Calculated properties

HSE06 + SOC predicts that ZnGeSe2 [P3m1] has an intrinsic carrier concentration ni at T = 900 K of 5.6e+15 cm⁻³.
r²SCAN + SOC predicts that Ag4CdSi2S7 [Cc] has an intrinsic carrier concentration ni at T = 900 K of 1.6e+15 cm⁻³.
r²SCAN + SOC predicts that CrP2 [C2/m] (remark: The undoped crystal's own electrons and holes change the coefficient by 10 μV/K or more up to 10²¹ per cm³ at 300 K, up to 10²¹ at 600 K and up to 10²¹ at 900 K, and the second set's often at heavier doping and lower temperature too. Those values hang on the overlap, and on giving electrons and holes the same relaxation time. r2SCAN can close a real gap. HSE06 gives these bands no gap) has an intrinsic carrier concentration ni at T = 300 K of 1.6e+21 cm⁻³, an intrinsic carrier concentration ni at T = 600 K of 1.7e+21 cm⁻³ and an intrinsic carrier concentration ni at T = 900 K of 1.8e+21 cm⁻³.
r²SCAN + SOC predicts that BiMgO3 [Pnma] (remark: The undoped crystal's own electrons and holes change the coefficient by 10 μV/K or more up to 10²¹ per cm³ at 300 K, up to 10²¹ at 600 K and up to 10²¹ at 900 K, and the second set's often at heavier doping and lower temperature too. Those values hang on the overlap, and on giving electrons and holes the same relaxation time. r2SCAN can close a real gap. HSE06 gives these bands no gap) has an intrinsic carrier concentration ni at T = 300 K of 3.5e+20 cm⁻³, an intrinsic carrier concentration ni at T = 600 K of 7.5e+20 cm⁻³ and an intrinsic carrier concentration ni at T = 900 K of 1.2e+21 cm⁻³.
HSE06 + SOC predicts that CaGaGe [P63/mmc] has an intrinsic carrier concentration ni at T = 300 K of 7.8e+20 cm⁻³, an intrinsic carrier concentration ni at T = 600 K of 8.2e+20 cm⁻³ and an intrinsic carrier concentration ni at T = 900 K of 8.7e+20 cm⁻³.
r²SCAN + SOC predicts that HgCdSeS [R3m] (remark: The undoped crystal's own electrons and holes change the coefficient by 10 μV/K or more up to 10¹⁸ per cm³ at 300 K, up to 10¹⁹ at 600 K and up to 10²⁰ at 900 K, and the second set's often at heavier doping and lower temperature too. Those values, of which some even have their sign reversed, hang on the gap, and on giving electrons and holes the same relaxation time. r2SCAN usually makes a gap too narrow. HSE06 gives these bands a gap of 0.58 eV) has an intrinsic carrier concentration ni at T = 300 K of 1e+17 cm⁻³, an intrinsic carrier concentration ni at T = 600 K of 1.4e+18 cm⁻³ and an intrinsic carrier concentration ni at T = 900 K of 4.9e+18 cm⁻³.
r²SCAN + SOC predicts that CuHg2BS4 [I-4] (remark: The undoped crystal's own electrons and holes change the coefficient by 10 μV/K or more up to 10¹⁹ per cm³ at 600 K and up to 10²⁰ at 900 K, and the second set's often at heavier doping and lower temperature too. Those values, of which some even have their sign reversed, hang on the gap, and on giving electrons and holes the same relaxation time. r2SCAN usually makes a gap too narrow. HSE06 gives these bands a gap of 1.27 eV) has an intrinsic carrier concentration ni at T = 300 K of 1.4e+15 cm⁻³, an intrinsic carrier concentration ni at T = 600 K of 3.8e+17 cm⁻³ and an intrinsic carrier concentration ni at T = 900 K of 3.8e+18 cm⁻³.
r²SCAN + SOC predicts that Cu2CdGeSe4 [Pc] (remark: The undoped crystal's own electrons and holes change the coefficient by 10 μV/K or more up to 10¹⁸ per cm³ at 300 K, up to 10¹⁹ at 600 K and up to 10²⁰ at 900 K, and the second set's often at heavier doping and lower temperature too. Those values, of which some even have their sign reversed, hang on the gap, and on giving electrons and holes the same relaxation time. r2SCAN usually makes a gap too narrow. HSE06 gives these bands a gap of 0.85 eV) has an intrinsic carrier concentration ni at T = 300 K of 8.5e+16 cm⁻³, an intrinsic carrier concentration ni at T = 600 K of 1.6e+18 cm⁻³ and an intrinsic carrier concentration ni at T = 900 K of 6.7e+18 cm⁻³.
HSE06 + SOC predicts that AgIn3Sb2Te2 [P-4m2] has an intrinsic carrier concentration ni at T = 300 K of 6.3e+15 cm⁻³, an intrinsic carrier concentration ni at T = 600 K of 2.9e+17 cm⁻³ and an intrinsic carrier concentration ni at T = 900 K of 1.5e+18 cm⁻³.
HSE06 + SOC predicts that SrCuSbTe3 [P21/m] has an intrinsic carrier concentration ni at T = 600 K of 1.6e+16 cm⁻³ and an intrinsic carrier concentration ni at T = 900 K of 5.3e+17 cm⁻³.
HSE06 + SOC gives Cd2SnSiAs4 [I-4] an intrinsic carrier concentration ni at T = 600 K of 1.4e+15 cm⁻³ and an intrinsic carrier concentration ni at T = 900 K of 5.5e+16 cm⁻³.
r²SCAN + SOC gives ordered HgSe0.75S0.25 [Pmn21] (remark: The undoped crystal's own electrons and holes change the coefficient by 10 μV/K or more up to 10¹⁹ per cm³ at 300 K, up to 10²⁰ at 600 K and up to 10²⁰ at 900 K, and the second set's often at heavier doping and lower temperature too. Those values, of which some even have their sign reversed, hang on the gap, and on giving electrons and holes the same relaxation time. r2SCAN usually makes a gap too narrow. HSE06 gives these bands a gap of 0.01 eV) an intrinsic carrier concentration ni at T = 300 K of 2.6e+18 cm⁻³, an intrinsic carrier concentration ni at T = 600 K of 8.3e+18 cm⁻³ and an intrinsic carrier concentration ni at T = 900 K of 1.7e+19 cm⁻³.
HSE06 + SOC gives AgAuGa2Te4 [I-4] an intrinsic carrier concentration ni at T = 300 K of 1.7e+13 cm⁻³, an intrinsic carrier concentration ni at T = 600 K of 1.8e+16 cm⁻³ and an intrinsic carrier concentration ni at T = 900 K of 2.6e+17 cm⁻³.
HSE06 + SOC predicts that GaAs [P42/mnm] has an intrinsic carrier concentration ni at T = 600 K of 1.4e+14 cm⁻³ and an intrinsic carrier concentration ni at T = 900 K of 1.6e+16 cm⁻³.
HSE06 + SOC predicts that MgGeP2 [P-4m2] has an intrinsic carrier concentration ni at T = 600 K of 4.2e+15 cm⁻³ and an intrinsic carrier concentration ni at T = 900 K of 2.3e+17 cm⁻³.
HSE06 + SOC gives In4P6N12S [Cm] an intrinsic carrier concentration ni at T = 900 K of 3.5e+16 cm⁻³.
HSE06 + SOC predicts that ordered GaSe0.75S0.25 [P63mc] has an intrinsic carrier concentration ni at T = 900 K of 4.8e+14 cm⁻³.
r²SCAN + SOC gives As2Te2S [R-3m] (remark: The undoped crystal's own electrons and holes change the coefficient by 10 μV/K or more up to 10¹⁸ per cm³ at 600 K and up to 10¹⁹ at 900 K, and the second set's often at heavier doping and lower temperature too. Those values hang on the gap, and on giving electrons and holes the same relaxation time. r2SCAN usually makes a gap too narrow. HSE06 gives these bands a gap of 0.81 eV) an intrinsic carrier concentration ni at T = 600 K of 1.4e+17 cm⁻³ and an intrinsic carrier concentration ni at T = 900 K of 2.4e+18 cm⁻³.
r²SCAN + SOC predicts that SnS2 [R-3m] has an intrinsic carrier concentration ni at T = 900 K of 7.9e+15 cm⁻³.
HSE06 + SOC predicts that SrSnS2 [Cm] has an intrinsic carrier concentration ni at T = 600 K of 6.8e+15 cm⁻³ and an intrinsic carrier concentration ni at T = 900 K of 1.8e+17 cm⁻³.
HSE06 + SOC gives altaite (PbTe) an intrinsic carrier concentration ni at T = 300 K of 4.3e+16 cm⁻³, an intrinsic carrier concentration ni at T = 600 K of 1.4e+18 cm⁻³ and an intrinsic carrier concentration ni at T = 900 K of 7.6e+18 cm⁻³.
HSE06 + SOC gives half-Heusler NbRuSb [F-43m] an intrinsic carrier concentration ni at T = 600 K of 6.2e+15 cm⁻³ and an intrinsic carrier concentration ni at T = 900 K of 3.2e+17 cm⁻³.
r²SCAN + SOC gives ordered InAs0.25P0.75 [Amm2] (remark: The undoped crystal's own electrons and holes change the coefficient by 10 μV/K or more up to 10¹⁸ per cm³ at 900 K, and the second set's often at heavier doping and lower temperature too. Those values hang on the gap, and on giving electrons and holes the same relaxation time. r2SCAN usually makes a gap too narrow. HSE06 gives these bands a gap of 1.06 eV) an intrinsic carrier concentration ni at T = 600 K of 5.6e+15 cm⁻³ and an intrinsic carrier concentration ni at T = 900 K of 1.4e+17 cm⁻³.
HSE06 + SOC gives BaPtAs [P213] an intrinsic carrier concentration ni at T = 300 K of 3.3e+20 cm⁻³, an intrinsic carrier concentration ni at T = 600 K of 4.5e+20 cm⁻³ and an intrinsic carrier concentration ni at T = 900 K of 6.4e+20 cm⁻³.